MACE-MPA-0 (machine-learned potential) predicts that tetragonal HfO2 (-3% (001) biaxial strain, out-of-plane dimension fixed) has an E_strained − E_unstrained of 40.41 meV atom⁻¹ and a half-trace of the in-plane stress tensor (compression negative) of -20.50 GPa.
SevenNet-l3i5+D3(BJ) (machine-learned potential) predicts that TiSiO4 in P2, #3 ([010] axis strained uniaxially by +1.6%) has an E_strained − E_unstrained of 0.438 meV atom⁻¹ and a σ_uniaxial (tensile > 0) of 0.553 GPa.
SCAN predicts that GaN (+3% (11-20) biaxial strain, out-of-plane dimension fixed) has an E_strained − E_unstrained of 28.31 meV atom⁻¹ and a half-trace of the in-plane stress tensor (compression negative) of 12.35 GPa.
PET-OMat-S (machine-learned potential) gives FeCoB in Fmmm, #69 (+4.5% [010]/[100] shear strain) an E_strained − E_unstrained of 6.920 meV atom⁻¹ and a shear stress component of 5.569 GPa.